{"formula": "CH4 on am-SiO2 with a surface Si-CH3 concentration of 4.1×10¹⁴ cm⁻²", "case": "coverage 0.69 per nm², intact", "xc": "rev-vdW-DF2//r²SCAN+rVV10", "remark": "not checked against measurements; one small patch, and a learned potential made the glass", "adsorption energy E_ads (negative = exothermic) [eV]": -0.21}
{"formula": "pyridine adsorbed on Si(100)-(2×1), with one Cl on each dimer atom", "case": "coverage 0.85 per nm², intact", "xc": "RPBE-D3//r²SCAN+rVV10", "remark": "not checked against measurements", "adsorption energy E_ads (negative = exothermic) [eV]": -0.28}